Computed values

- lanthanum aluminum nitride LaAlN2 [No. 129]: r2SCAN+rVV10 D_calc 6.13 g/cm^3, signed distance to the hull of all other phases (positive above) 97 meV per atom, cohesive energy (E_coh) 5.95 eV per atom
- barium palladium oxide BaPdO3 [No. 194]: HSE06 calculated energy gap 1.64 eV